Calculated properties

Formula, Symmetry, Case, Theory, Remark, Result
V5Se2S2, No. 12, -, r2SCAN+rVV10+SOC, -, "near-Fermi-level density of states (DOS, window half-width ≈ 0.4 eV) 0.647 states/eV per atom"
Cd2Zn2SeTe3, P-4m2, "Cl substituting for Te (next to 2 Cd and 2 Zn), 1 in 12", DFT-HSE06, -, calculated largest gap near EF 1.251 eV; calculated E_LUMO − E_HOMO 0.000 eV
Cs2SiH6, No. 164, "neutral Cs self-interstitial, supercell size: 54 atoms, reference: pure elements", r2SCAN+SOC, doubtful: it includes the strain energy of another functional's geometry, defect formation enthalpy ΔHf 4.21 eV
calcium sulfate, No. 88, "Ag incorporated on the Ca sublattice, substituted fraction x = 1/8", DFT-PBEsol, -, total magnetic moment per cell 0.999 Bohr magnetons; largest on-site spin moment 0.324 Bohr magnetons
NiWP2(10-10) slab, No. 194, 11.5-Å-thick slab, DFT (LDA), -, calculated band gap 0.00 eV
Ni10Sn3, No. 176, "Sb incorporated on the Sn sublattice, substituted fraction x = 1/6", optB88-vdW, -, "near-Fermi-level density of states (DOS, window half-width ≈ 0.4 eV) 1.129 states/eV per atom"
Tl2HgSiTe4, No. 121, "neutral H in an interstitial position, 32-atom host supercell", DFT (LDA), "doubtful: the moment doesn't fit the electron count, so bands are partly filled on this k-mesh", total magnetic moment per cell 0.537 Bohr magnetons; largest on-site spin moment 0.175 Bohr magnetons
Ga4Al3As7, No. 1, "Sn incorporated on the Al sublattice (site 2 of 2), substituted fraction x = 1/6", TASK, -, calculated largest gap near EF 1.756 eV; calculated E_LUMO − E_HOMO 0.000 eV
A15 Ta3Au, -, "Fe incorporated on the Ta sublattice, substituted fraction x = 1/24", r2SCAN+rVV10, -, substitution energy E_sub 0.52 eV
Ca2Ga2O5, No. 46, "Sb incorporated on the Ca sublattice, substituted fraction x = 1/8", PBEsol+U+D3, -, calculated largest gap near EF 2.091 eV; calculated E_LUMO − E_HOMO 0.000 eV
ErCu2Si2, No. 139, -, DFT-HSE06, -, "near-Fermi-level density of states (DOS, window half-width ≈ 0.2 eV) 0.925 states/eV per atom; spin polarization near the Fermi level -76.40 %; largest on-site spin moment 2.545 Bohr magnetons"
ScAg3Zn2(10-10) slab, No. 194, 11.6-Å-thick slab, DFT-HSE06, doubtful: it includes the strain energy of another functional's geometry, E_surf 1.10 J/m²
Nb5Mo3, P4/mmm, "(110) surface, 6.8 Å film", DFT-r2SCAN, -, mean NN distance 2.715 Å; film thickness t from the outermost nuclear positions 4.511 Å; shortest interatomic distance d_min 2.699 Å
wurtzite-stannite MgCu2SiSe4, -, "C incorporated on the Se sublattice (site 3 of 3), substituted fraction x = 1/16", r2SCAN+D4, doubtful: it includes the strain energy of another functional's geometry, substitution energy E_sub 3.74 eV
Ba2Sc2Sb2P, No. 139, -, MACE-MPA-0 (machine-learned potential), without LO-TO splitting, highest phonon wavenumber at q = 0 (without LO–TO splitting) 413 cm-1
CsHSe(11-20) slab, No. 160, 16.8-Å-thick slab, DFT-PBEsol, -, calculated band gap 2.68 eV
manganese(II) fluorosulfate, No. 147, "sheet, 1L", LDA+U+SOC, -, conduction-band effective mass 0.66 m₀
Heusler ScCu2Ga, No. 225, "Lu incorporated on the Sc sublattice, substituted fraction x = 1/8", DFT-HSE06, -, "near-Fermi-level density of states (DOS, window half-width ≈ 0.4 eV) 0.257 states/eV per atom"
BSF, No. 38, "neutral S self-interstitial, supercell size: 24 atoms, reference: pure elements", DFT-PBEsol, doubtful: it includes the strain energy of another functional's geometry, defect formation enthalpy ΔHf 0.79 eV
Zr2Rh2In, P4/mbm, "(100) surface, 11.2 Å film", r2SCAN+D3(BJ)-ATM+SOC, -, "near-Fermi-level density of states (DOS, window half-width ≈ 0.2 eV) 0.517 states/eV per atom"
tetragonal tungsten trioxide, No. 130, "In incorporated on the W sublattice, substituted fraction x = 1/8", optPBE-vdW, "doubtful: a missing or small moment may come from starting with too little spin, or none", total magnetic moment per cell 0.002 Bohr magnetons; largest on-site spin moment 0.000 Bohr magnetons
Ho2CN2O2, No. 164, "Lu incorporated on the Ho sublattice, substituted fraction x = 1/8", SOGGA, doubtful: it includes the strain energy of another functional's geometry, substitution energy E_sub -0.41 eV
TaAu5(010) slab, No. 38, 5.6-Å-thick slab, DFT-HSE06, doubtful: it includes the strain energy of another functional's geometry, E_surf 0.99 J/m²
Ni3GeSi2, P21/m, "(001) surface, 7.9 Å film", DFT-r2SCAN, -, "near-Fermi-level density of states (DOS, window half-width ≈ 0.2 eV) 0.435 states/eV per atom"
Pb2UCoO6, No. 225, -, DFT-r2SCAN, -, volume 13.8 Å³ per atom
AuCd2GaO4, No. 39, -, DFT-r2SCAN, -, volume 15.1 Å³ per atom
Pd12AuIn3, No. 123, "Zn incorporated on the In sublattice (site 2 of 2), substituted fraction x = 1/6", BEEF-vdW, -, "near-Fermi-level density of states (DOS, window half-width ≈ 0.4 eV) 0.873 states/eV per atom"
TaPd, P4/nmm, -, r2SCAN+SOC, -, "near-Fermi-level density of states (DOS, window half-width ≈ 0.4 eV) 0.564 states/eV per atom"
MoCo3Al2(101) slab, No. 123, 7.9-Å-thick slab, v2-sregTM, -, calculated band gap 0.00 eV
Mn3FeNi12, No. 65, "neutral vacancy on the Ni sublattice (site 3 of 5), 32-atom host supercell", r2SCAN+rVV10, -, "near-Fermi-level density of states (DOS, window half-width ≈ 0.4 eV) 0.613 states/eV per atom; spin polarization near the Fermi level -38.87 %; total magnetic moment per cell 43.39 Bohr magnetons; largest on-site spin moment 3.695 Bohr magnetons"
HfSeTe, No. 8, "I incorporated on the Te sublattice (site 4 of 5), substituted fraction x = 1/10", r2SCAN+rVV10, doubtful: it includes the strain energy of another functional's geometry, substitution energy E_sub -0.32 eV
Cs2PdAuO4(010) slab, No. 38, 5.2-Å-thick slab, DFT-HSE06, doubtful: it includes the strain energy of another functional's geometry, E_surf 0.11 J/m²